[r²SCAN ΔSCF] amorphous InGaZnO4 of low density (5.24 g/cm³), Zn atom (with a share of the trapped electrons; neighbours O at 1.95, 1.99 and 2.03 Å; nearest metal Ga at 2.47 Å; 1.5 Å from the defect) at an O vacancy holding one H (charge -1; as H on metal; the missing O was bonded to 2 Ga and 1 Zn; nearest metals Zn at 1.5 Å, Ga at 1.7 Å, Ga at 2.1 Å, In at 3.3 Å and In at 3.8 Å) (remark: not checked against measurements; a learned potential made the glass; metals trap two of the electrons, and in HSE06 such forms are almost never as stable as charge +1; without the cell's charged background, about 0.2 eV higher per unit of positive charge): core-electron binding energy shift ΔCEBE of Zn 2p from the Zn mean in the defect-free film = -0.43 eV